First-principles data

Q: What does a mean-field microkinetic model on optB88-vdW//rev-vdW-DF2 (worse than guessing on published processes) give for thermal ALD of Ru on Ru(0001) from Ru(tmm)(CO)3, then N2H4 (doses: 10 Pa for 2 s then 100 Pa for 10 s, with 5 s purges, tmm: trimethylenemethane) (remark: this model missed its lab check; the model has no sink for the precursor's carbon, so any that stays limits growth; no growth of Ru, with solid C favoured; that may be false, as this functional puts deposition too far uphill)?
A: The net Ru growth per cycle (100 °C) is 0.00 atoms/nm².

Task: estimate the PBEsol ΔSCF on r²SCAN+rVV10 geometries result for a surface Co atom (bonded to H and 9 Co; level with the adsorbate-free surface's top heavy atom; one of 4 alike) beside reacted H2S (split into S (on Co) and 2 × H (on Co)) on bare Co(0001) (coverage 1.19 per nm²) (remark: its calibration, in a metal, may not carry over; other products may be lower; about the mean of a spin-split line).
Answer: core-level Co 2p3/2 binding energy (from the Fermi level, calibrated to one measured line) 778.20 eV

Q: What does ωB97M-V/SMD//B3LYP-D4 give for the aqueous Si(SiH$_3$)$_2$(OH)-SiH$_3$ + H2O reaction assisted by NH$_3$ (Si–Si cleavage in a cluster model of silicon) (3 additional explicit water molecules, 1 M etchant, associative mechanism) (remark: this method missed its lab check)?
A: The electronic energy of the reactant complex relative to the separated reactants is -46.4 kJ/mol, the electronic energy of the first transition state relative to the separated reactants (Si-O forms and H transfer) is 8.8 kJ/mol, the electronic energy of the first intermediate relative to the separated reactants (adduct) is -19.8 kJ/mol, the electronic energy of the second intermediate relative to the separated reactants (with the bond broken and a new group on the center) is -25.7 kJ/mol, the electronic energy of the third transition state relative to the separated reactants (H transfer) is -13.7 kJ/mol and the electronic energy of the product complex relative to the separated reactants is -124.4 kJ/mol.

Q: What does r²SCAN+rVV10//rev-vdW-DF2 give for adsorbed Al(C$_2$H$_5$)$_3$Cl on Al/Sc-terminated Al$_3$Sc(111) (remark: the same calculation in rev-vdW-DF2 missed its lab check)?
A: The formation energy (against Al(s), CH4(g), HCl(g) and H2(g)) is 2.12 eV.

Task: estimate the transition-state theory on r²SCAN+rVV10 result for one NO molecule in compacted amorphous SiO$_2$ (diffusion bottleneck of a single cell, in an Si9O9 ring, centered 2.04 Å from the closest atom of the guest-free glass, closest contact d(N–O) = 2.23 Å) (remark: not checked against measurements; the glass is a bond-switching model; the search can miss sites where the gas takes an electron or reacts; uncertain by an order of magnitude or more; a real film may be far more permeable).
Answer: log10 of the permeability in mol/(m s Pa) (that cell's, dilute gas, 25 °C) -41.7, log10 of the permeability in mol/(m s Pa) (that cell's, dilute gas, 200 °C) -32.1, log10 of the permeability in mol/(m s Pa) (that cell's, dilute gas, 400 °C) -27.2 and log10 of the permeability in mol/(m s Pa) (that cell's, dilute gas, 900 °C) -22.1

Q: What does r2SCAN meta-GGA give for an O atom (bonded to 1 In and 2 Zn; 2.69 Å from the defect) at an O vacancy (charge +2; the missing O was bonded to 2 In and 2 Zn; nearest metals In at 2.2 Å, Zn at 2.3 Å, Zn at 2.4 Å, In at 2.5 Å and In at 3.4 Å) in amorphous oxide with a metal composition of In:Ga:Zn = 4:2:3 (remark: not checked against measurements; a learned potential made the glass; without the cell's charged background, about 0.2 eV higher per unit of positive charge; with the core hole its sign may differ)?
A: The initial-state O 1s binding-energy shift (relative to its element's mean in the defect-free film) is -0.26 eV and the initial-state O 1s binding-energy shift (relative to the same atom without the defect) is 0.33 eV.

Task: estimate the scalar-relativistic r²SCAN result for the nitrogen–scandium neutral-atom pair in isolation (lowest electronic state found, unrestricted calculation).
Answer: expectation value of S² (0.1 Å apart) 2.00, expectation value of S² (0.125 Å apart) 1.00, expectation value of S² (0.15 Å apart) 1.00, expectation value of S² (0.2 Å apart) 1.00, expectation value of S² (0.25 Å apart) 1.00 and expectation value of S² (0.3 Å apart) 1.00

Task: estimate the HSE06 hybrid DFT result for a Mn substitutional on Hf in monoclinic HfO$_2$ (charge -2, spin 5/2, about C1 symmetry, nucleus: O with 2 Hf at 1.98 to 1.99 Å and 1 Mn at 2.24 Å, 2.24 Å from the atom with the most spin).
Answer: principal ¹⁷O hyperfine value (smallest in size) -5.21 MHz, principal ¹⁷O hyperfine value (middle in size) -5.50 MHz, principal ¹⁷O hyperfine value (largest in size) -9.44 MHz and core-polarization part of the isotropic ¹⁷O hyperfine coupling 0.76 MHz

Q: What does optB88-vdW//rev-vdW-DF2 give for the reaction CF3CO* → CF3* + CO* on Rh(111) (remark: the same calculation in rev-vdW-DF2 missed its lab check)?
A: The activation barrier from the adsorbed reactant is 1.40 eV.

Task: estimate the r²SCAN ΔSCF on r²SCAN+rVV10 geometries result for an O atom (bonded to Mo) of intact adsorbed MoO2Cl2 on 0.25 ML O(fcc)/Ir(111)-(2×2) (adsorption density 0.98 nm⁻²) (remark: not checked against measurements; a bond of the surface opens).
Answer: core-level O 1s binding-energy shift (relative to O bonded to Mo in gaseous MoO2Cl2, after adding the adsorbate-free surface's work function) -2.97 eV, initial-state part of the O 1s shift (relative to O bonded to Mo in gaseous MoO2Cl2, after adding the adsorbate-free surface's work function) -0.16 eV and final-state (screening) part of the O 1s shift (relative to O bonded to Mo in gaseous MoO2Cl2, after adding the adsorbate-free surface's work function) -2.81 eV

Q: What does RPBE ΔSCF on r²SCAN+rVV10 geometries give for a Ge atom (in Ge2H5; bonded to 2 H and Ge, and to 3 Cu of the surface) of reacted Ge2H6 (split into Ge2H5 (on Cu) and H (on Cu)) on pristine Cu(111) (adsorption density 1.14 nm⁻²) (remark: its lab check passed, but had no case like this; a 3p hole stands in for the 3d one; other products may be lower)?
A: The core-level Ge 3d5/2 binding energy (from the Fermi level, calibrated to one measured line) is 29.43 eV.

Q: What does PBEsol ΔSCF on HSE06 geometries give for a Si atom (bonded to 4 N at 1.68 to 1.82 Å; 0.0 Å from the defect's centre; 6.4 Å into the amorphous Si3N4 from the interface) at a Si dangling bond (backed by three N) (charge +1; 6.4 Å into the amorphous Si3N4 from the interface) in a stack of Si$_3$N$_4$ with an overlayer of SiO$_2$ (remark: atoms' shifts narrowly missed their lab check; one small model of the interface; the frozen core made Si's shifts 12% too large in test molecules)?
A: The core-level Si 2p binding-energy shift (relative to the same atom without the defect) is 1.33 eV, the initial-state part of the Si 2p shift (relative to the same atom without the defect) is 1.36 eV and the final-state (screening) part of the Si 2p shift (relative to the same atom without the defect) is -0.03 eV.